{"compound": "SbBP2", "space_group": "P3m1", "method": "optB88-vdW", "formation energy [eV/atom]": 0.18}
{"compound": "HfZrSnTe6", "space_group": "P3m1", "method": "r2SCAN", "remark": "doubtful: it includes the strain energy of another functional's geometry", "formation energy [eV/atom]": -0.73}
{"compound": "LiAlSnS4", "space_group": "I-4", "method": "r²SCAN+SOC", "formation energy [eV/atom]": -1.04}
{"compound": "Mg4SiGeO8", "space_group": "F-43m", "method": "LDA", "remark": "doubtful: it includes the strain energy of another functional's geometry", "formation energy [eV/atom]": -2.95}
{"compound": "Au4Co3", "space_group": "I4/mmm", "method": "r2SCAN", "remark": "doubtful: it relaxed to a cell whose proportions differ from the given one's by over 8%", "formation energy [eV/atom]": 0.11}
{"compound": "InGa5BSb7", "space_group": "R3m", "method": "PET-OMAD-S (machine-learned potential)", "formation energy [eV/atom]": 0.04}
{"compound": "SrMg6Y", "space_group": "P4/mmm", "method": "PBEsol", "formation energy [eV/atom]": -0.02}
{"compound": "LaZn2HgSi", "space_group": "I4mm", "method": "PET-OMat-S (machine-learned potential)", "formation energy [eV/atom]": -0.41}